{"compound": "(11-20)-oriented AuInSn surface", "space_group": "#166", "system": "7.0 Å film", "method": "PET-MAD-S 1.6 (machine-learned potential)", "E_surf [J/m2]": 0.61}
{"compound": "SrPd2Ge2", "space_group": "I4/mmm", "system": "(100) surface, 8.7 Å film", "method": "r²SCAN", "E_surf [J/m2]": 0.99}
{"compound": "(110)-oriented TiNbCu₄ surface", "space_group": "#38", "system": "3.8 Å film", "method": "r²SCAN", "remark": "doubtful: it includes the strain energy of another functional's geometry", "E_surf [J/m2]": 1.98}
{"compound": "(110)-oriented ordered Hf₀.₅Zr₀.₅N surface", "space_group": "#123", "system": "11.3 Å film", "method": "PW91", "remark": "doubtful: it includes the strain energy of another functional's geometry", "E_surf [J/m2]": 1.36}
{"compound": "(100)-oriented PtNi₆ surface", "space_group": "#12", "system": "10.0 Å film", "method": "MEAM (force field)", "E_surf [J/m2]": 1.75}
{"compound": "(010)-oriented ZrNb₃ surface", "space_group": "#65", "system": "12.0 Å film", "method": "PBEsol", "E_surf [J/m2]": 1.98}
{"compound": "(11-20)-oriented CoFe surface", "space_group": "#166", "system": "7.6 Å film", "method": "PBE", "E_surf [J/m2]": 2.35}
{"compound": "(001)-oriented CrB-type scandium monosilicide surface", "system": "9.1 Å film", "method": "PET-OMAD-S (machine-learned potential)", "E_surf [J/m2]": 1.57}
{"compound": "Cs2CdF4", "space_group": "I4/mmm", "system": "(001) surface, 22.3 Å film", "method": "MACE-MPA-0+D3(BJ) (machine-learned potential)", "E_surf [J/m2]": 0.28}
{"compound": "Fe", "space_group": "Fm-3m", "system": "(110) surface, 3.6 Å film", "method": "revPBE", "remark": "doubtful: it includes the strain energy of another functional's geometry", "E_surf [J/m2]": 2.94, "experiment": "Fe (α (bcc), Im-3m): mean surface energy = 2.2 J/m²"}
{"compound": "(11-20)-oriented ordered In₀.₆Al₀.₄P₀.₆As₀.₄ surface", "space_group": "#160", "system": "8.3 Å film", "method": "PET-OMat-S (machine-learned potential)", "E_surf [J/m2]": 0.56}
{"compound": "(10-10)-oriented Cu₅Zn surface", "space_group": "#164", "system": "6.6 Å film", "method": "PBEsol", "E_surf [J/m2]": 1.62}
{"compound": "(110)-oriented face-centered cubic gold surface", "system": "5.7 Å film", "method": "EAM (force field)", "E_surf [J/m2]": 0.66, "experiment": "Au (Fm-3m): mean surface energy = 1.4 J/m² (solid-vapor)"}
{"compound": "(11-20)-oriented TiTaCN surface", "space_group": "#160", "system": "4.6 Å film", "method": "PBE", "remark": "doubtful: it includes the strain energy of another functional's geometry", "E_surf [J/m2]": 3.20}
{"compound": "(010)-oriented ordered Ta₀.₅Nb₀.₅Al₃ surface", "space_group": "#12", "system": "5.7 Å film", "method": "SevenNet-0 (machine-learned potential)", "E_surf [J/m2]": 1.51}
{"compound": "KYS2", "space_group": "R-3m", "system": "(11-20) surface, 6.1 Å film", "method": "r2SCAN+D3(BJ)", "E_surf [J/m2]": 0.98}
{"compound": "(010)-oriented ZnCd₂Hg₃S₃Te₃ surface", "space_group": "#8", "system": "19.5 Å film", "method": "Stillinger-Weber (force field)", "E_surf [J/m2]": 0.58}
{"compound": "(10-10)-oriented RuAl₂ surface", "space_group": "#164", "system": "9.9 Å film", "method": "PBE", "remark": "doubtful: it includes the strain energy of another functional's geometry", "E_surf [J/m2]": 1.58}
{"compound": "(11-20)-oriented Na₃Cl₂I surface", "space_group": "#164", "system": "8.5 Å film", "method": "PBE", "E_surf [J/m2]": 0.21}
{"compound": "(110)-oriented CsCl-type BeNi surface", "system": "5.5 Å film", "method": "vdW-DF-cx", "remark": "doubtful: it includes the strain energy of another functional's geometry", "E_surf [J/m2]": 3.02}
{"compound": "wurtzite AlN", "space_group": "P63mc", "system": "(10-10) surface, 8.1 Å film", "method": "PET-OMat-S (machine-learned potential)", "E_surf [J/m2]": 2.14}
{"compound": "(11-20)-oriented ordered Ga₀.₅Al₀.₅P₀.₅Sb₀.₅ surface", "space_group": "#160", "system": "6.2 Å film", "method": "LDA", "E_surf [J/m2]": 0.75}
{"compound": "TiTaGe2Si2", "space_group": "F222", "system": "(110) surface, 4.2 Å film", "method": "PBEsol", "E_surf [J/m2]": 1.52}
{"compound": "SnO2", "space_group": "P3221", "system": "(0001) surface, 6.3 Å film", "method": "PBEsol", "E_surf [J/m2]": 0.85}
{"compound": "(100)-oriented TiTa surface", "space_group": "#65", "system": "4.9 Å film", "method": "PET-MAD-S 1.6 (machine-learned potential)", "E_surf [J/m2]": 2.29}
{"compound": "(110)-oriented TiMoRe₂ surface", "space_group": "#225", "system": "11.0 Å film", "method": "PET-OMat-S (machine-learned potential)", "E_surf [J/m2]": 2.92}
{"compound": "(11-20)-oriented ordered Cd₀.₄Zn₀.₆S₀.₈Se₀.₂ surface", "space_group": "#160", "system": "7.9 Å film", "method": "PET-MAD-S 1.6 (machine-learned potential)", "E_surf [J/m2]": 0.42}
{"compound": "Ca2CuO2Cl2", "space_group": "I4/mmm", "system": "(100) surface, 3.8 Å film", "method": "PET-OMat-S (machine-learned potential)", "E_surf [J/m2]": 0.54}
{"compound": "ditungsten boride (W₂B)", "space_group": "#140", "system": "(101) slab, 7.2 Å film", "method": "PBEsol", "E_surf [J/m2]": 3.67}
{"compound": "(010)-oriented ordered Zr₀.₅Ti₀.₅Si₂ surface", "space_group": "#38", "system": "7.2 Å film", "method": "PBEsol", "E_surf [J/m2]": 2.13}
{"compound": "Fe2CoNi", "space_group": "Pmma", "system": "(100) surface, 5.3 Å film", "method": "MACE-MPA-0 (machine-learned potential)", "E_surf [J/m2]": 2.31}
{"compound": "(0001)-oriented Ni₃Sn surface", "space_group": "#194", "system": "6.3 Å film", "method": "PBE", "remark": "doubtful: it includes the strain energy of another functional's geometry", "E_surf [J/m2]": 1.32}